formula & space group & functional & remark & highest Γ-point phonon frequency [cm⁻¹] \\
\hline
Hg3Se2Te & C222 & r2SCAN & without LO-TO splitting & 163 \\
Nb$_{2}$ZrSi$_{6}$ & C222 & PBEsol & without LO-TO splitting & 393 \\